Simulation summary

bare TiN(100) surface versus an amorphous SiO2 surface with 4.1 OH per nm², initial uptake of (1-ethyl-1,4-cyclohexadiene)(ethylbenzene)ruthenium after the inhibitor 3-hexyne (100 Pa; a full layer wherever it stays), precursor at 10 Pa
functional: transition-state theory on rev-vdW-DF2//r2SCAN+rVV10 (no better than guessing on published processes)
remark: this method missed its lab check on sticking probabilities; first steps on ideal surfaces, not a film's selectivity; one patch of a glass that a learned potential made; the limits are for a further step that takes 1 s or no time; the reference surface relaxed to a lower form; the slab has a lower form; this approach missed its lab check on selectivity; uptake on SiO2 is rough; uptake on TiN(100) may be too low
lower-bound log₁₀ uptake-rate ratio, TiN(100)/SiO2, at 150 °C: -10.2
lower-bound log₁₀ uptake-rate ratio, TiN(100)/SiO2, at 250 °C: -8.2
lower-bound log₁₀ uptake-rate ratio, TiN(100)/SiO2, at 350 °C: -31.9
upper-bound log10 uptake-rate ratio TiN(100)/SiO2 at 150 °C: -4.1
upper-bound log10 uptake-rate ratio TiN(100)/SiO2 at 250 °C: -0.4
upper-bound log10 uptake-rate ratio TiN(100)/SiO2 at 350 °C: -24.7